## In₄Sb₃As [P4̄3m, no. 215]
PBE+D3(BJ) results
mixing energy relative to InSb and InAs in the F4̄3m structure: 15.28 meV/atom